Simulation summary

With transition-state theory on HSE06-D3(BJ)//r²SCAN+rVV10, we obtain for (cyclopentadienyl)tris(dimethylamido)hafnium adsorbed on a full inhibitor layer of acetic acid (bound by AcOH + OH* → C2H3O2* + H2O; 3.4 per nm²) on amorphous SiO2 with 4.1 OH/nm² (1.45 nm² cell) (remark: not checked against measurements; one patch of a glass that a learned potential made; the slab has a lower form; with estimated vibrations) a Arrhenius activation energy of molecular desorption (250 °C) of 0.71 eV, a log10 of the rate constant of molecular desorption in s⁻¹ (150 °C) of 10.7 and a log10 of the rate constant of molecular desorption in s⁻¹ (250 °C) of 12.3.